First-principles data

Formula	Space group	Case	Method	Ionization energy [eV]
scheelite-type yttrium orthoarsenate(001)	-	-	r2SCAN+rVV10	7.70
TaFeSr2O6(001)	P21/c	-	r2SCAN	4.00
VPtO4(100)	I41md	-	r2SCAN+U+rVV10	6.59
Rb2Ca2(SO4)3	P213	(100) surface	r2SCAN	6.18